First-principles data

[bond-order (force field)] Cd3SeTe2 (P3m1), +0.5% uniaxial strain along [1-100]: strain energy = 0.116 meV atom⁻¹, uniaxial stress (+ tensile, − compressive) = 0.238 GPa
[GGA-PBEsol] orthorhombic Ca2Ge, -1.5% (001) biaxial strain, out-of-plane dimension fixed: strain energy = 3.753 meV atom⁻¹, mean in-plane stress (negative in compression) = -1.364 GPa
[PET-OMat-S+D3(BJ) (machine-learned potential)] PbBiO2Cl (Cmcm), -1% isotropic strain within the (100) plane: strain energy = 1.449 meV atom⁻¹, mean in-plane stress (negative in compression) = -1.203 GPa
[MACE-MPA-0 (machine-learned potential)] NbCoTe2, 2D form, -2% in-plane biaxial strain: strain energy = 9.770 meV atom⁻¹, mean normal membrane stress (tension positive) = -2.600 N/m